formula, case, functional, remark, log10 of the uptake selectivity for Ru(0001) over HfO2 (ratio of rates) at 150 °C, log10 of the uptake selectivity for Ru(0001) over HfO2 (ratio of rates) at 250 °C, log10 of the uptake selectivity for Ru(0001) over HfO2 (ratio of rates) at 350 °C
bare Ru(0001) versus amorphous HfO2 with 6.7 OH per nm², "initial uptake of (cyclopentadienyl)tris(dimethylamido)hafnium after the inhibitor diethyl sulfide (100 Pa; a layer with a one-molecule gap in each cell wherever it stays), precursor at 10 Pa", transition-state theory on optB88-vdW//r2SCAN+rVV10 (no better than guessing on published processes), "r2SCAN+rVV10 missed its lab check on sticking probabilities; first steps on ideal surfaces, not a film's selectivity; one patch of a glass that a learned potential made; this approach missed its lab check on selectivity; uptake on Ru(0001) is rough", 0.0, -1.4, -2.8